Computed values

* fluorinated monoclinic HfO2(001) with 7.6 × 10¹⁴ bridging F atoms/cm², S atom (bonded to 2 H, and to Hf of the surface; donating an H bond to O) of intact adsorbed H2S, coverage 0.95 per nm²: r2SCAN ΔSCF on r2SCAN+rVV10 geometries (remark: its lab check passed, but had no case like this; one of several forms of this termination; the surface is metastable, as it has a lower form) binding energy Eb of the sulfur 2p3/2 level with respect to the vacuum level of the surface without adsorbates (calibrated to one measured line) 169.86 eV